Computed values

zinc selenide (No. 216), V_Zn at the Se core of the 30° Shockley partial dislocation, Burgers vector 1/6⟨112⟩ on the (111) glide plane, line ∥ ⟨110⟩, lowest core energy found, defect spacing 16.0 Å along the line by r²SCAN → separation between the most favourable binding site and the centre of the dislocation core in charge state 0 3.3 Å, excess Voronoi cell volume in the defect-free core at its preferred segregation site (charge state 0) -0.8 %
silicon carbide (No. 186), C_i at the 90° Si-core Shockley partial in the basal plane, 4H polytype, Burgers vector 1/3⟨1-100⟩, line along ⟨11-20⟩, glide plane (0001), core structure: glide set, with the single-period reconstruction, one defect per 12.3 Å of line by r²SCAN → separation between the most favourable binding site and the centre of the dislocation core in charge state 0 0.8 Å, excess Voronoi cell volume in the defect-free core at its preferred segregation site (charge state 0) 4.2 %